Simulation summary

When SnGeSi10 (No. 156) is calculated with GFN1-xTB (tight binding) (remark: without LO-TO splitting), the highest zone-center phonon frequency is 466 cm⁻¹.
We ran PET-MAD-S 1.6+D3(BJ) (machine-learned potential) on Ga4Al4TeSe7 (P3m1) (remark: without LO-TO splitting) and found that its highest zone-center phonon frequency is 441 cm⁻¹.
When Sr2ScIn3O8 (No. 166) is calculated with MACE-MPA-0 (machine-learned potential) (remark: without LO-TO splitting), the highest zone-center phonon frequency is 561 cm⁻¹.
When strontium indium sulfide (SrIn2S4) (No. 97) is calculated with PET-MAD-S 1.6 (machine-learned potential) (remark: without LO-TO splitting), the highest zone-center phonon frequency is 352 cm⁻¹.
When CaLa3Te4 (No. 65) is calculated with PET-MAD-S 1.6 (machine-learned potential) (remark: without LO-TO splitting), the highest zone-center phonon frequency is 154 cm⁻¹.
We ran PBEsol on a 2D slab of caesium oxide (Cs2O) (remark: without LO-TO splitting) and found that its highest zone-center phonon frequency is 322 cm⁻¹.
We ran PBEsol on RbTe (No. 55) (remark: without LO-TO splitting) and found that its highest zone-center phonon frequency is 157 cm⁻¹.
We ran LC-ωPBE on Sr2Ti2SnO8 (No. 12) (remark: without LO-TO splitting) and found that its highest zone-center phonon frequency is 710 cm⁻¹.
When Hf4SnS7Se3 (No. 156) is calculated with PET-OMAD-S+D3(BJ) (machine-learned potential) (remark: without LO-TO splitting), the highest zone-center phonon frequency is 343 cm⁻¹.
We ran PBEsol on BeCdSeTe (No. 156) (remark: without LO-TO splitting) and found that its highest zone-center phonon frequency is 502 cm⁻¹.
We ran PBEsol on Ni5Au3 (No. 65) (remark: without LO-TO splitting) and found that its highest zone-center phonon frequency is 249 cm⁻¹.
When Ir4Rh4Zn4Al3Ga (No. 111) is calculated with PET-OMAD-S (machine-learned potential) (remark: without LO-TO splitting), the highest zone-center phonon frequency is 361 cm⁻¹.
When Au3Hg4 (No. 139) is calculated with PET-OMat-S (machine-learned potential) (remark: without LO-TO splitting), the highest zone-center phonon frequency is 120 cm⁻¹.
We ran PET-OMat-S (machine-learned potential) on CdMoF6 (No. 194) (remark: without LO-TO splitting) and found that its highest zone-center phonon frequency is 629 cm⁻¹.
We ran MACE-MPA-0 (machine-learned potential) on Cs2LiRuC6N6 (No. 225) (remark: without LO-TO splitting) and found that its highest zone-center phonon frequency is 2156 cm⁻¹.
When Fe4CoNi3 (No. 99) is calculated with MACE-MPA-0 (machine-learned potential) (remark: without LO-TO splitting), the highest zone-center phonon frequency is 254 cm⁻¹.
When NiAg3InBi (No. 156) is calculated with PET-OMat-S (machine-learned potential) (remark: without LO-TO splitting), the highest zone-center phonon frequency is 153 cm⁻¹.
When Mn2Au4Zn3 (C2/m) is calculated with PET-OMat-S (machine-learned potential) (remark: without LO-TO splitting), the highest zone-center phonon frequency is 191 cm⁻¹.
We ran PET-OMat-S (machine-learned potential) on Rh7Cd (Fm-3m) (remark: without LO-TO splitting) and found that its highest zone-center phonon frequency is 246 cm⁻¹.
When Co3Cu2In (No. 12) is calculated with SevenNet-0 (machine-learned potential) (remark: without LO-TO splitting), the highest zone-center phonon frequency is 234 cm⁻¹.
When Sr2Zn3Ga4Si (No. 115) is calculated with PET-MAD-S 1.6 (machine-learned potential) (remark: without LO-TO splitting), the highest zone-center phonon frequency is 276 cm⁻¹.
We ran HSE06+D3 on carbon diselenide (CSe2) (No. 136) (at 4 GPa) (remark: without LO-TO splitting) and found that its highest zone-center phonon frequency is 1313 cm⁻¹.
We ran PET-OMat-S (machine-learned potential) on Rh7Sn (No. 225) (remark: without LO-TO splitting) and found that its highest zone-center phonon frequency is 242 cm⁻¹.
We ran PET-MAD-S 1.6 (machine-learned potential) on Au2CuSbS4 (No. 121) (remark: without LO-TO splitting) and found that its highest zone-center phonon frequency is 297 cm⁻¹.
When Cu2CdSiSe4 (I-42m) is calculated with PBEsol (remark: without LO-TO splitting), the highest zone-center phonon frequency is 401 cm⁻¹.
When ZrNb3WN5 (No. 44) is calculated with PET-OMat-S (machine-learned potential) (remark: without LO-TO splitting), the highest zone-center phonon frequency is 598 cm⁻¹.
When BaCuTeF (No. 129) (on the lattice of BaCuSeF) is calculated with PBEsol (remark: without LO-TO splitting), the highest zone-center phonon frequency is 291 cm⁻¹.
We ran r2SCAN on L12 TiPd3 (Pm-3m) (remark: without LO-TO splitting) and found that its highest zone-center phonon frequency is 214 cm⁻¹.
We ran EAM (force field) on Pd8Ag (No. 139) (remark: without LO-TO splitting) and found that its highest zone-center phonon frequency is 185 cm⁻¹.
When SrTaO3 (No. 140) is calculated with SevenNet-l3i5 (machine-learned potential) (remark: without LO-TO splitting), the highest zone-center phonon frequency is 716 cm⁻¹.
We ran BEEF-vdW on Rb2NbI6 (Fm-3m) (remark: without LO-TO splitting) and found that its highest zone-center phonon frequency is 171 cm⁻¹.
We ran MACE-MPA-0 (machine-learned potential) on Sb3GaN4 (P3m1) (remark: doubtful: it relaxed to a cell whose proportions differ from the given one's by over 8%; without LO-TO splitting) and found that its highest zone-center phonon frequency is 515 cm⁻¹.